Formula & Symmetry & System & Method & Remark & Substitution energy [eV] \\
\hline
Sn2ZrF8 & C2/m & Au substituting for Sn, 1 in 6 & HSE06 hybrid DFT & doubtful: it includes the strain energy of another functional's geometry & 5.08 \\